Simulation summary

Formula & Symmetry & expt. & Functional & Result \\
\hline
K3Cr4S8 & R3m, rhombohedral & - & r2SCAN & density 3.03 g/cm³; energy above competing phases 22 meV/atom; cohesive energy 3.85 eV/atom; states at Fermi level 0.43 per eV per atom \\
Gd3CrO6 & R-3, rhombohedral & - & r2SCAN+U & density 7.35 g/cm³; energy above competing phases 43 meV/atom \\
CsAlSeI2 & Pnma, orthorhombic & - & PBE & density 3.61 g/cm³; energy above competing phases 17 meV/atom; cohesive energy 2.99 eV/atom \\
costibite CoSbS & Pmn2_1, orthorhombic & density = 6.89 g/cm³ (costibite, calculated from X-ray cell) & PBE & density 6.83 g/cm³; energy above competing phases 12 meV/atom; cohesive energy 3.94 eV/atom; states at Fermi level 0.15 per eV per atom \\